DFT results

According to r²SCAN, Si diffusion along the coincidence interface of Rh(111) with Si-terminated 3C-SiC(111) (periodic interface cell with 4:3 surface cells, 30° between the lattices, SiC strain 0.7% × 0.7%) (remark: this method missed its lab check; an idealized interface) has a segregation energy from the energetically most favorable site in bulk rhodium (negative if exothermic) of -0.12 eV.
At the GGA-PBEsol level, diffusion of Sb along the fcc Rh Σ5 (310)[001] symmetric tilt GB (remark: the same calculation in r2SCAN missed its lab check) shows a segregation energy from the energetically most favorable site in bulk rhodium (negative if exothermic) of -0.72 eV.